Calculated properties

* Ga3Al2B3P8 in P222: GGA-PBEsol hole effective mass mh* harmonically averaged over directions 0.270 m_e
* NaIO3 in Pnma: DFT-LDA calculated widest DOS gap near the Fermi level EF 3.628 eV, calculated HOMO-LUMO gap 3.628 eV
* Ga2TeSe4 in I4/m, no. 87: HSE formation energy per atom -0.5 eV per atom
* Ga3PAs2 (110) in C222_1, no. 20, 5.3-Å-thick slab: PET-MAD-S 1.6 (machine-learned potential) (remark: doubtful: the cells may differ in a second way, such as a distortion that only some of them made, so their differences needn't come from the stated change) surface energy γ 1.0 J/m2
* La5Ni5Cu2 in C2/m, Y substituting for La (11-fold site), 1 in 15: WC electronic density of states near the Fermi level (within about 0.4 eV) 0.707 states/eV per atom
* ordered ZrSiTe0.5Se0.5 in P4mm, no. 99, point defect In(Si), substitution level 1/8: HSE electronic density of states near the Fermi level (within about 0.4 eV) 0.195 states/eV per atom
* Co4Pt3Ni (010) in Immm, no. 71, 9.3-Å-thick slab: HISS (remark: doubtful: the cells may be in different spin or electronic states, so their differences needn't come from the stated change) work function Φ 4.7 eV
* 4H-AgI, isolated sheet, 1L: HSE06+D3 effective mass of electrons 0.36 m_e
* GaB4As5 in Cm, no. 8, point defect Zn(Ga), substitution level 1/5: GGA-PBEsol (remark: doubtful: the moment doesn't fit the electron count, so bands are partly filled on this k-mesh) total spin magnetic moment of the cell 0.655 μ_B, max. atomic spin moment ms 0.063 μ_B
* RuNiSi, (001) thin film, ~10 Å thick, indexed on the ordered crystal's axes, outermost Ni replaced by Pd: GGA-PBEsol electronic density of states near the Fermi level (within about 0.2 eV) 0.864 states/eV per atom
* LiYS2 in I4_1/amd, no. 141, neutral point defect Li(Y), simulation box of 32 atoms: GGA-PBEsol (remark: doubtful: the moment doesn't fit the electron count, so bands are partly filled on this k-mesh) total spin magnetic moment of the cell 1.09 μ_B, max. atomic spin moment ms 0.104 μ_B
* cubic perovskite RbCdF3, point defect Ag(Cd), substitution level 1/7: DD-RSH-CAM total spin magnetic moment of the cell 1 μ_B